Calculations on trigonal Sn6Zn6ZrLa5 [P3] (far pair) with DFT (PBEsol) yield a DOS within ~0.4 eV of EF of 0.353 states/eV per atom and a pair interaction energy (negative = attractive) of -0.578 eV.

Calculations on orthorhombic Al2GaP3(0 1 0) [Cmc2_1] (10.0 Å film) with DFT (PBEsol) yield a theoretical Eg^dir of 1.676 eV.